RPBE ΔSCF on r²SCAN+rVV10 geometries predicts that a surface Ir atom (bonded to 9 Ir, and to Ti and I of the adsorbate; 1.2 Å below the adsorbate-free surface's top heavy atom; one of 2 alike) beside intact adsorbed TiI4 on O-covered Ir(111) (0.25 ML, fcc sites, 2×2) (areal coverage of 0.98 per square nanometer) (remark: its lab check passed, but had no case like this; at best metastable, as a reacted form is lower; a bond of the surface opens) has an Ir 4f7/2 BE (vs. E_F, one-point calibration to experiment) of 60.41 eV and a ΔBE(Ir 4f7/2) vs. the substrate peak of -0.40 eV.